{"compound": "4H-carborundum", "system": "Se_C, 4H polytype, charge +1, spin 1/2, on the hexagonal site of C, about Cs symmetry, nucleus: Se with 4 Si at 2.24 to 2.35 Å, part of the defect, 2.35 Å from the atom with the most spin", "method": "DFT-HSE06", "remark": "the isotropic part lacks core polarization; in a test radical the isotropic part was over 25% off the all-electron value", "principal ⁷⁷Se hyperfine coupling constant (smallest in magnitude) [MHz]": 277, "principal value of A(⁷⁷Se) of intermediate magnitude [MHz]": 280, "⁷⁷Se A-tensor principal component of greatest magnitude [MHz]": 299}